Calculated properties

Crystal  Symmetry  Functional  Energy relative to the composition-weighted average of Cu₄Zn₂Sn₂SeS₃Te₄ and Cu₄Zn₂Ge₂SeS₃Te₄ in their Cm forms [meV/atom]
monoclinic Cu₄Zn₂SnGeSeS₃Te₄  Cm, No. 8  PBEsol  5.332